Task: estimate the r2SCAN+rVV10 result for a shorted capacitor of polar (Pca21) Hf0.5Zr0.5O2 (001) between Mo(110) electrodes (8 cation planes thick, ordered alloy, bcc Mo strained to fit the film, abrupt single-domain model, polarization counted from cubic fluorite, with 1/2 N added for each outermost cation at its top interface, polarized away from the top interface) (remark: the same calculation in HSE06 missed its lab check).
Answer: electron barrier (interface that the polarization points away from) 1.51 eV, electron barrier (interface that the polarization points toward) 1.51 eV, hole barrier (interface that the polarization points away from) 3.11 eV and hole barrier (interface that the polarization points toward) 3.10 eV

Q: What does TASK on r2SCAN+rVV10 geometries give for a ferroelectric o-phase (Pca21) Hf0.5Zr0.5O2 (111) layer between two grounded Ru (0001) contacts (6 cation planes thick, ordered alloy, at -1% biaxial strain, hcp Ru strained to fit the film, abrupt single-domain model, polarization counted from cubic fluorite) (remark: the same calculation in HSE06 missed its lab check)?
A: The electron barrier (interface that the polarization points away from) is 2.17 eV, the electron barrier (interface that the polarization points toward) is 2.42 eV, the hole barrier (interface that the polarization points away from) is 3.18 eV and the hole barrier (interface that the polarization points toward) is 2.93 eV.

Q: What does HSE06 band edges on the r2SCAN+rVV10 line-up give for a metal-ferroelectric-metal stack of (001)-oriented P4mm PbTiO3 and Pt(001) electrodes at zero bias (17 cation planes thick, ending in TiO2, fcc Pt strained to fit the film, abrupt single-domain model, with Sn in place of all the outermost cations at its top interface, polarized away from the top interface) (remark: this method missed its lab check)?
A: The electron barrier (interface that the polarization points away from) is 1.19 eV, the electron barrier (interface that the polarization points toward) is 1.01 eV, the hole barrier (interface that the polarization points away from) is 1.76 eV and the hole barrier (interface that the polarization points toward) is 1.93 eV.

Q: What does HSE06 band edges on the r2SCAN+rVV10 line-up give for tetragonal (P4mm) BaTiO3(001) sandwiched between RuO2-terminated SrRuO3(001) electrodes under short-circuit conditions (17 cation planes thick, ending in BaO, cubic perovskite SrRuO3 strained to fit the film, abrupt single-domain model, with Sr in place of all the outermost cations at its top interface, polarized away from the top interface) (remark: this method missed its lab check; sensitive to spin)?
A: The electron barrier (interface that the polarization points away from) is 1.52 eV, the electron barrier (interface that the polarization points toward) is 0.73 eV, the hole barrier (interface that the polarization points away from) is 1.79 eV and the hole barrier (interface that the polarization points toward) is 2.57 eV.

Task: estimate the r2SCAN+rVV10 result for a shorted capacitor of wurtzite Al0.67Sc0.33N (0001) between Pt(111) electrodes (16 cation planes thick, ordered alloy with zigzag chains of the rarer cation, fcc Pt strained to fit the film, abrupt single-domain model) (remark: the same calculation in HSE06 missed its lab check).
Answer: electron barrier (interface that the polarization points away from) 1.86 eV, electron barrier (interface that the polarization points toward) 2.19 eV, hole barrier (interface that the polarization points away from) 1.45 eV and hole barrier (interface that the polarization points toward) 1.12 eV

Q: What does PBEsol on r2SCAN+rVV10 geometries give for a ferroelectric o-phase (Pca21) Hf0.5Zr0.5O2 (001) layer between two grounded Ag (111) contacts (8 cation planes thick, ordered alloy, fcc Ag strained to fit the film, abrupt single-domain model, polarization counted from cubic fluorite) (remark: the same calculation in HSE06 missed its lab check)?
A: The electron barrier (interface that the polarization points away from) is 1.66 eV, the electron barrier (interface that the polarization points toward) is 1.82 eV, the hole barrier (interface that the polarization points away from) is 2.38 eV and the hole barrier (interface that the polarization points toward) is 2.23 eV.

Q: What does LDA on r2SCAN+rVV10 geometries give for a ferroelectric o-phase (Pca21) ZrO2 (001) layer between two grounded Al (111) contacts (8 cation planes thick, fcc Al strained to fit the film, abrupt single-domain model, polarization counted from cubic fluorite) (remark: the same calculation in HSE06 missed its lab check; the electrode is strained by up to 6.5%)?
A: The electron barrier (interface that the polarization points away from) is 1.09 eV, the electron barrier (interface that the polarization points toward) is 1.18 eV, the hole barrier (interface that the polarization points away from) is 2.68 eV and the hole barrier (interface that the polarization points toward) is 2.59 eV.

Q: What does TASK on r2SCAN+rVV10 geometries give for a RhAl(001)/PbTiO3(001)/RhAl(001) capacitor (P4mm film, Rh-terminated electrodes) under short-circuit boundary conditions (17 cation planes thick, ending in PbO, CsCl-type RhAl strained to fit the film, abrupt single-domain model) (remark: the same calculation in HSE06 missed its lab check; the electrode is strained by up to 7.8%)?
A: The electron barrier (interface that the polarization points away from) is 1.08 eV, the electron barrier (interface that the polarization points toward) is 0.72 eV, the hole barrier (interface that the polarization points away from) is 1.47 eV and the hole barrier (interface that the polarization points toward) is 1.83 eV.

Task: estimate the TASK on r2SCAN+rVV10 geometries result for a shorted capacitor of monoclinic (P21/c) HfO2 (001) between Si-ended CoSi2(001) electrodes (8 cation planes thick, clamped to the polar phase's lattice, twofold axis a along the polar phase's long axis, fluorite-type CoSi2 strained to fit the film, abrupt single-domain model) (remark: the same calculation in HSE06 missed its lab check; the electrode is strained by up to 5.6%).
Answer: electron barrier (mean of both interfaces) 1.29 eV and hole barrier (mean of both interfaces) 4.17 eV

Task: estimate the HSE06 band edges on the r2SCAN+rVV10 line-up result for a ferroelectric o-phase (Pca21) ZrO2 (001) layer between two grounded W (110) contacts (8 cation planes thick, bcc W strained to fit the film, abrupt single-domain model, polarization counted from cubic fluorite) (remark: this method missed its lab check).
Answer: electron barrier (interface that the polarization points away from) 2.07 eV, electron barrier (interface that the polarization points toward) 2.20 eV, hole barrier (interface that the polarization points away from) 3.48 eV and hole barrier (interface that the polarization points toward) 3.35 eV

Task: estimate the self-consistent HSE06 on r2SCAN+rVV10 geometries result for a shorted capacitor of wurtzite Al0.67Sc0.33N (0001) between C-ended TaC(111) electrodes (8 cation planes thick, ordered alloy with zigzag chains of the rarer cation, rock-salt TaC strained to fit the film, abrupt single-domain model) (remark: the same calculation in HSE06 missed its lab check; a hybrid is unreliable in the metal).
Answer: electron barrier (interface that the polarization points away from) 2.37 eV, electron barrier (interface that the polarization points toward) 2.78 eV, hole barrier (interface that the polarization points away from) 1.92 eV and hole barrier (interface that the polarization points toward) 1.51 eV

Q: What does RPBE on r2SCAN+rVV10 geometries give for a polar Pca2_1 ZrO2(001) slab between two WSi2(110) electrodes held at the same potential (8 cation planes thick, tetragonal WSi2 strained to fit the film, abrupt single-domain model, polarization counted from cubic fluorite) (remark: the same calculation in HSE06 missed its lab check; the electrode is strained by up to 7.2%)?
A: The electron barrier (interface that the polarization points away from) is 1.18 eV, the electron barrier (interface that the polarization points toward) is 1.83 eV, the hole barrier (interface that the polarization points away from) is 2.78 eV and the hole barrier (interface that the polarization points toward) is 2.14 eV.

Q: What does r2SCAN+rVV10 give for a metal-ferroelectric-metal stack of (001)-oriented Pca2_1 ZrO2 and Si-terminated CoSi2(001) at zero bias (8 cation planes thick, fluorite-type CoSi2 strained to fit the film, abrupt single-domain model, polarization counted from cubic fluorite) (remark: the same calculation in HSE06 missed its lab check)?
A: The electron barrier (interface that the polarization points away from) is 1.39 eV, the electron barrier (interface that the polarization points toward) is 1.36 eV, the hole barrier (interface that the polarization points away from) is 2.99 eV and the hole barrier (interface that the polarization points toward) is 3.02 eV.

Q: What does LDA on r2SCAN+rVV10 geometries give for (0001)-oriented wurtzite Al0.75Y0.25N between short-circuited niobium-terminated NbN(111) electrodes (8 cation planes thick, ordered alloy with zigzag chains of the rarer cation, rock-salt NbN strained to fit the film, abrupt single-domain model) (remark: the same calculation in HSE06 missed its lab check; the electrode is strained by up to 7.4%; an electrode reconstructed)?
A: The electron barrier (interface that the polarization points away from) is 0.70 eV, the electron barrier (interface that the polarization points toward) is 0.97 eV, the hole barrier (interface that the polarization points away from) is 2.08 eV and the hole barrier (interface that the polarization points toward) is 1.81 eV.

Q: What does TASK on r2SCAN+rVV10 geometries give for an orthorhombic (Pca2_1) Hf0.5Zr0.5O2(001) ferroelectric capacitor with Ti-terminated TiN(111) electrodes at zero bias (8 cation planes thick, ordered alloy, rock-salt TiN strained to fit the film, abrupt single-domain model, polarization counted from cubic fluorite, with 1/2 O removed for each outermost cation at its top interface, polarized toward the top interface) (remark: the same calculation in HSE06 missed its lab check; the film became distorted at an interface)?
A: The electron barrier (interface that the polarization points away from) is 1.07 eV, the electron barrier (interface that the polarization points toward) is 0.81 eV, the hole barrier (interface that the polarization points away from) is 4.25 eV and the hole barrier (interface that the polarization points toward) is 4.51 eV.

Q: What does LDA on r2SCAN+rVV10 geometries give for tetragonal (P4mm) PbTiO3(001) sandwiched between SrO-terminated SrMoO3(001) electrodes under short-circuit conditions (17 cation planes thick, ending in TiO2, cubic perovskite SrMoO3 strained to fit the film, abrupt single-domain model) (remark: the same calculation in HSE06 missed its lab check; sensitive to the k-mesh; carriers spilled into the film in r2SCAN+rVV10, so barriers and fields reflect a pinned band edge, not the interface)?
A: The electron barrier (interface that the polarization points away from) is 0.40 eV, the electron barrier (interface that the polarization points toward) is -0.54 eV, the hole barrier (interface that the polarization points away from) is 1.15 eV and the hole barrier (interface that the polarization points toward) is 2.10 eV.

Q: What does LDA on r2SCAN+rVV10 geometries give for a ferroelectric o-phase (Pca21) Hf0.5Zr0.5O2 (001) layer between two grounded W (110) contacts (8 cation planes thick, ordered alloy, bcc W strained to fit the film, abrupt single-domain model, polarization counted from cubic fluorite, with W in place of all the outermost cations and 1 O added for each outermost cation at its top interface, polarized toward the top interface) (remark: the same calculation in HSE06 missed its lab check)?
A: The electron barrier (interface that the polarization points away from) is 1.28 eV, the electron barrier (interface that the polarization points toward) is 1.11 eV, the hole barrier (interface that the polarization points away from) is 2.72 eV and the hole barrier (interface that the polarization points toward) is 2.88 eV.

Q: What does TASK on r2SCAN+rVV10 geometries give for a shorted capacitor of tetragonal (P4mm) PbZr0.5Ti0.5O3 (001) between Al(001) electrodes (17 cation planes thick, ending in (Zr,Ti)O2, ordered alloy, fcc Al strained to fit the film, abrupt single-domain model) (remark: the same calculation in HSE06 missed its lab check; carriers spilled into the film in r2SCAN+rVV10, so barriers and fields reflect a pinned band edge, not the interface)?
A: The electron barrier (interface that the polarization points away from) is -0.28 eV, the electron barrier (interface that the polarization points toward) is 0.87 eV, the hole barrier (interface that the polarization points away from) is 3.68 eV and the hole barrier (interface that the polarization points toward) is 2.53 eV.

Task: estimate the LDA on r2SCAN+rVV10 geometries result for a short-circuited Zr(0001)/wurtzite GaN(0001)/Zr(0001) capacitor (8 cation planes thick, hcp Zr strained to fit the film, single domain) (remark: the same calculation in HSE06 missed its lab check; an electrode reconstructed; an interface reacted; in GaN, electron barriers came out too high and hole barriers too low).
Answer: electron barrier (interface that the polarization points away from) 0.37 eV, electron barrier (interface that the polarization points toward) 1.54 eV, hole barrier (interface that the polarization points away from) 1.57 eV and hole barrier (interface that the polarization points toward) 0.40 eV

Task: estimate the PBEsol on r2SCAN+rVV10 geometries result for a shorted capacitor of polar (Pca21) Hf0.5Zr0.5O2 (001) between VN(110) electrodes (8 cation planes thick, ordered alloy, rock-salt VN strained to fit the film, single domain, polarization counted from cubic fluorite) (remark: the same calculation in HSE06 missed its lab check; the electrode is strained by up to 6.4%; an electrode reconstructed; an interface reacted).
Answer: electron barrier (interface that the polarization points away from) 1.69 eV, electron barrier (interface that the polarization points toward) 1.41 eV, hole barrier (interface that the polarization points away from) 2.36 eV and hole barrier (interface that the polarization points toward) 2.64 eV

Task: estimate the spin-polarized r2SCAN+rVV10 on geometries relaxed without spin result for a metal-ferroelectric-metal stack of (001)-oriented P4mm PbTiO3 and V(001) electrodes at zero bias (17 cation planes thick, ending in TiO2, bcc V strained to fit the film, abrupt single-domain model) (remark: the same calculation in HSE06 missed its lab check; the electrode is strained by up to 7.9%; sensitive to the k-mesh; carriers spilled into the film in r2SCAN+rVV10, so barriers and fields reflect a pinned band edge, not the interface).
Answer: electron barrier (interface that the polarization points away from) -0.03 eV, electron barrier (interface that the polarization points toward) -0.26 eV, hole barrier (interface that the polarization points away from) 2.01 eV and hole barrier (interface that the polarization points toward) 2.25 eV

Q: What does PBEsol with a finer k-mesh on r2SCAN+rVV10 geometries give for a shorted capacitor of wurtzite Al0.67Sc0.33N (0001) between Ti-ended TiN(111) electrodes (8 cation planes thick, ordered alloy with zigzag chains of the rarer cation, rock-salt TiN strained to fit the film, abrupt single-domain model, with 1/3 N removed for each outermost cation at its top interface, polarized away from the top interface) (remark: the same calculation in HSE06 missed its lab check; the electrode is strained by up to 5.6%; a band edge may be pinned at the Fermi level)?
A: The electron barrier (interface that the polarization points away from) is 0.26 eV, the electron barrier (interface that the polarization points toward) is 1.54 eV, the hole barrier (interface that the polarization points away from) is 2.64 eV and the hole barrier (interface that the polarization points toward) is 1.36 eV.

Task: estimate the r2SCAN+rVV10 result for (0001)-oriented wurtzite GaN between short-circuited nitrogen-terminated TiN(111) electrodes (8 cation planes thick, rock-salt TiN strained to fit the film, abrupt single-domain model) (remark: the same calculation in HSE06 missed its lab check; the electrode is strained by up to 6.6%; an electrode reconstructed; sensitive to the k-mesh; in GaN, electron barriers came out too high and hole barriers too low).
Answer: electron barrier (interface that the polarization points away from) 1.08 eV, electron barrier (interface that the polarization points toward) 0.98 eV, hole barrier (interface that the polarization points away from) 1.25 eV and hole barrier (interface that the polarization points toward) 1.36 eV

Q: What does r2SCAN+rVV10 give for a shorted capacitor of tetragonal (P4mm) PbTiO3 (001) between SrO-ended SrRuO3(001) electrodes (17 cation planes thick, ending in TiO2, cubic perovskite SrRuO3 strained to fit the film, abrupt single-domain model, with Sn in place of all the outermost cations at its top interface, polarized toward the top interface) (remark: the same calculation in HSE06 missed its lab check; sensitive to spin; a band edge is near the Fermi level in r2SCAN+rVV10, so carriers may spill into the film)?
A: The electron barrier (interface that the polarization points away from) is 1.31 eV, the electron barrier (interface that the polarization points toward) is 0.05 eV, the hole barrier (interface that the polarization points away from) is 0.59 eV and the hole barrier (interface that the polarization points toward) is 1.85 eV.

Task: estimate the HSE06 band edges on the r2SCAN+rVV10 line-up result for a shorted capacitor of polar (Pca21) Hf0.5Zr0.5O2 (001) between Cu(110) electrodes (8 cation planes thick, ordered alloy, fcc Cu strained to fit the film, abrupt single-domain model, polarization counted from cubic fluorite) (remark: this method missed its lab check).
Answer: electron barrier (interface that the polarization points away from) 2.33 eV, electron barrier (interface that the polarization points toward) 2.47 eV, hole barrier (interface that the polarization points away from) 3.43 eV and hole barrier (interface that the polarization points toward) 3.29 eV

Task: estimate the PBEsol with a finer k-mesh on r2SCAN+rVV10 geometries result for a shorted capacitor of polar (Pca21) HfO2 (001) between CoAl(110) electrodes (8 cation planes thick, CsCl-type CoAl strained to fit the film, abrupt single-domain model, polarization counted from cubic fluorite) (remark: the same calculation in HSE06 missed its lab check; the electrode is strained by up to 7.3%).
Answer: electron barrier (interface that the polarization points away from) 1.52 eV, electron barrier (interface that the polarization points toward) 2.35 eV, hole barrier (interface that the polarization points away from) 2.94 eV and hole barrier (interface that the polarization points toward) 2.11 eV

Task: estimate the r2SCAN+rVV10 result for tetragonal (P4mm) PbZr0.5Ti0.5O3(001) sandwiched between MoO2-terminated SrMoO3(001) electrodes under short-circuit conditions (17 cation planes thick, ending in PbO, ordered alloy, cubic perovskite SrMoO3 strained to fit the film, abrupt single-domain model) (remark: the same calculation in HSE06 missed its lab check; sensitive to spin; carriers spilled into the film in r2SCAN+rVV10, so barriers and fields reflect a pinned band edge, not the interface).
Answer: electron barrier (interface that the polarization points away from) 0.82 eV, electron barrier (interface that the polarization points toward) -0.42 eV, hole barrier (interface that the polarization points away from) 2.00 eV and hole barrier (interface that the polarization points toward) 3.24 eV

Task: estimate the PBEsol with a finer k-mesh on r2SCAN+rVV10 geometries result for a metal-ferroelectric-metal stack of (001)-oriented P4mm BaTiO3 and Ag(001) electrodes at zero bias (17 cation planes thick, ending in BaO, fcc Ag strained to fit the film, abrupt single-domain model) (remark: the same calculation in HSE06 missed its lab check; sensitive to the k-mesh).
Answer: electron barrier (interface that the polarization points away from) 1.18 eV, electron barrier (interface that the polarization points toward) 0.50 eV, hole barrier (interface that the polarization points away from) 0.62 eV and hole barrier (interface that the polarization points toward) 1.31 eV

Q: What does PBEsol with a finer k-mesh on r2SCAN+rVV10 geometries give for an orthorhombic (Pca2_1) Hf0.5Zr0.5O2(111) ferroelectric capacitor with N-terminated WN(0001) electrodes at zero bias (6 cation planes thick, ordered alloy, NiAs-type WN strained to fit the film, abrupt single-domain model, polarization counted from cubic fluorite) (remark: the same calculation in HSE06 missed its lab check; an electrode reconstructed)?
A: The electron barrier (interface that the polarization points away from) is 1.49 eV, the electron barrier (interface that the polarization points toward) is 2.00 eV, the hole barrier (interface that the polarization points away from) is 2.53 eV and the hole barrier (interface that the polarization points toward) is 2.02 eV.

Task: estimate the HSE06 band edges on the r2SCAN+rVV10 line-up result for (0001)-oriented wurtzite GaN between short-circuited zirconium-terminated ZrN(111) electrodes (8 cation planes thick, rock-salt ZrN strained to fit the film, abrupt single-domain model) (remark: this method missed its lab check; carriers spilled into the film in r2SCAN+rVV10, so barriers and fields reflect a pinned band edge, not the interface; in GaN, electron barriers came out too high and hole barriers too low).
Answer: electron barrier (interface that the polarization points away from) -0.63 eV, electron barrier (interface that the polarization points toward) 1.22 eV, hole barrier (interface that the polarization points away from) 3.84 eV and hole barrier (interface that the polarization points toward) 1.99 eV

Task: estimate the LDA on r2SCAN+rVV10 geometries result for (0001)-oriented wurtzite Al0.75Sc0.25N between short-circuited silicon-terminated NiSi2(111) electrodes (8 cation planes thick, ordered alloy with zigzag chains of the rarer cation, fluorite-type NiSi2 strained to fit the film, abrupt single-domain model) (remark: the same calculation in HSE06 missed its lab check).
Answer: electron barrier (interface that the polarization points away from) 1.76 eV, electron barrier (interface that the polarization points toward) 1.64 eV, hole barrier (interface that the polarization points away from) 1.70 eV and hole barrier (interface that the polarization points toward) 1.82 eV

Task: estimate the RPBE on r2SCAN+rVV10 geometries result for a wurtzite Al0.67Sc0.33N(0001) film sandwiched between two Au(111) electrodes under short-circuit boundary conditions (8 cation planes thick, ordered alloy with zigzag chains of the rarer cation, fcc Au strained to fit the film, abrupt single-domain model) (remark: the same calculation in HSE06 missed its lab check; an electrode reconstructed).
Answer: electron barrier (interface that the polarization points away from) 1.90 eV, electron barrier (interface that the polarization points toward) 1.24 eV, hole barrier (interface that the polarization points away from) 0.83 eV and hole barrier (interface that the polarization points toward) 1.49 eV